DFT results

Compound	Space group	Method	Remark	Mixing enthalpy with respect to C2 CaMnCl6 and C2 CaMnBr6 [meV per atom]
triclinic CaMnBr5Cl	P1, no. 1	HSE06 hybrid DFT	doubtful: it includes the strain energy of another functional's geometry	-1.704